Within r2SCAN+SOC, the neutral Si vacancy (V_Si) (site 3 of 5) in SnSi₅ in No. 36 (36 atoms/cell) (remark: doubtful: a label or description may not fit the structure that was computed) is found to have a density of states within about 0.4 eV of the Fermi level of 0.184 states/eV per atom.
TaMn₅Al₄ in No. 123 was studied in MACE-MPA-0 (machine-learned potential), where its shear modulus (Hill average) equals 64.79 GPa, its Young's modulus (Hill average) equals 166.8 GPa, its elastic constant C11 equals 166.4 GPa, its elastic constant C12 equals 127.3 GPa, its elastic constant C13 equals 98.83 GPa and its elastic constant C33 equals 194.3 GPa.
Within DFT-PBEsol, the (100) surface of Pb5STe4 in C2/m (12.9 Å film) is found to have a surface energy of 0.37 J/m2.
Within DFT-r2SCAN, neutral Nb on the W site (Nb_W) in Nb₂WCrC₂ in No. 99 (24 atoms/cell) is found to have a density of states within about 0.4 eV of the Fermi level of 0.469 states/eV per atom.
As incorporated on the Se sublattice (As_Se) in Bi₃SeS₃ in No. 11 (site fraction 1/4) was studied in DFT-HSE06, where its density of states within about 0.4 eV of the Fermi level equals 0.238 states/eV per atom.
Within DFT-r2SCAN, Cr₂GaSe₄ in No. 227 is found to have a lattice constant a of 10.65 Å.
The (110) surface plane of B₂NP in No. 26 (slab thickness = 10.0 Å) was studied in DFT-HSE06, where its ionization energy equals 5.65 eV.
Within DFT-HSE06, Cs2PtF4Cl2 in I4/mmm is found to have a lattice constant a of 7.111 Å, a lattice constant c of 8.692 Å, a density of 4.592 g/cm³, a mean distance to the nearest neighbour of 2.345 Å and a shortest distance between two atoms of 1.953 Å.
Ba2Sc2CuAgSe6 in Pm was studied in DFT (LDA) (remark: doubtful: it includes the strain energy of another functional's geometry), where its energy of mixing from BaScCuSe3 and BaScAgSe3 in the P21/m structure equals 9.748 meV/atom.
La incorporated on the Y sublattice (La_Y) in YGe₂TaO₈ in No. 119 (site fraction 1/4) was studied in DFT-HSE06, where its calculated widest gap near the Fermi level equals 5.072 eV and its calculated gap between filled and empty levels equals 5.072 eV.
The (100) surface plane of Ni₇Al in No. 139 (slab thickness = 8.7 Å) was studied in DFT-r2SCAN, where its work function equals 4.81 eV.
The (100) surface of Ti2CoIn in C2/m (12.3 Å film) was studied in DFT (LDA), where its work function equals 3.03 eV.